Calculations on La5RuTe4 (I4/m) with PET-OMAD-S (machine-learned potential) yield a Hill shear modulus of 22.47 GPa, a Young's modulus E in the Hill approximation of 59.02 GPa, an elastic constant C11 of 113.5 GPa, an elastic constant C12 of 35.20 GPa, an elastic constant C13 of 12.96 GPa and an elastic constant C33 of 125.6 GPa.
With MS-B86bl, we obtain for CIn2Ti4 (#141) a DOS within ~0.4 eV of EF of 0.745 states/eV per atom.
With DFT (r2SCAN), we obtain for the (100) surface of Mn3Fe4 (I4mm) (3.7 Å film) a magnetization M of 3.21 μB/atom.
Calculations on the point defect Cd_Ag in Ag2HgS2SnTe2 (#42) (1/8 substitution) with DFT (r2SCAN) yield an energy of substitution of -0.44 eV.
Calculations on Rb2BaSn2Se4 (C2/m) with hybrid DFT (HSE06) yield a calculated VBM–CBM gap of 1.16 eV.
With DFT (PBEsol), we obtain for the (001) surface of Cu3Nb2O8 (P-1) (11.5 Å film) (remark: not the ground state) a magnetization M of 0.22 μB/atom.
Calculations on the point defect Na_Rb in ordered Cs0.75Rb0.25Br (#139) (1/5 substitution) with MACE-MPA-0 (machine-learned potential) yield an energy of substitution of 0.72 eV.
Calculations on the point defect Ag_Rh (next to 8 Pt and 4 Rh) in PdPt4Rh3 (#12) (1/12 substitution) with r2SCAN+D3(BJ) yield a DOS within ~0.4 eV of EF of 1.455 states/eV per atom.